r2SCAN+SOC predicts that Y2Mg2Fe in I4/mmm has a magnetocrystalline anisotropy coefficient of -0.76 MJ/m³ and a magnetic anisotropy ΔE of -0.57 meV per magnetic atom.
r2SCAN+U+rVV10 predicts that RbCu₂NiCl₈ in P3̄, No. 147 has a Rb 4p orbital occupancy per atom of 6.0, a barycentre of the filled part of the Rb 4p band referenced to the Fermi energy of -8.59 eV, a Cu 3d orbital occupancy per atom of 9.3, a barycentre of the filled part of the Cu 3d band referenced to the Fermi energy of -3.57 eV, a Ni 3d orbital occupancy per atom of 8.3 and a barycentre of the filled part of the Ni 3d band referenced to the Fermi energy of -3.30 eV.
r2SCAN gives Ba₃Pd₃Ge in Cmcm, No. 63 a ratio of absorption cross-section to particle volume for a small sphere suspended in water at wavelengths of 400 to 700 nm of 23 μm²/μm³ and a ratio of absorption cross-section to particle volume for a small sphere suspended in water at wavelengths of 700 to 1350 nm of 7.2 μm²/μm³.
HSE06 predicts that Y₆SeO₁₂ in R3̄, No. 148 has a calculated electronic band gap of 3.9 eV.
r2SCAN gives Mn₃CoP₂ in Pmc2₁, No. 26 a calculated electronic band gap of 0.0 eV.
r2SCAN predicts that Co₃Ir₂ in R3̄m, No. 166 has a formation enthalpy of 0.1 eV/atom.
r2SCAN+rVV10 gives BaBi in P63/mmc a volume per atom of 45 Å³ per atom.
r2SCAN gives NaCrPu₂N₄ in Cmcm, No. 63 a Cr magnetic moment of 1.86 μB and a Pu magnetic moment of 3.89 μB.
r2SCAN gives Ce3PuN6 in P-1 a hole effective density of states (Nv) at room temperature of 3.2e+20 cm^-3, an energy separation to the next valence band of the same spin of 0.05 eV and a ΔE to VB top of opposite spin of 0.60 eV.
r2SCAN+U gives Ba₄NiTa₁₀O₃₀ in C2, No. 5 a modulus of hydrostatic compression of 164 GPa.
r2SCAN predicts that delta-ZrH2 in Fm-3m has a DOS at the Fermi level of 0.52 per eV per atom.
r2SCAN gives Ta2MnCo9 in P4/mmm a principal component of the electric field gradient at the tantalum site of -2.10 ×10²¹ V/m², a quadrupole asymmetry parameter for tantalum of 0.00, an unsigned quadrupole coupling constant (QCC) of Ta of 161 MHz, a highest-frequency Ta NQR line of 34.5 MHz, a principal component of the electric field gradient at the manganese site of 0.67 ×10²¹ V/m² and a quadrupole asymmetry parameter for manganese of 0.00.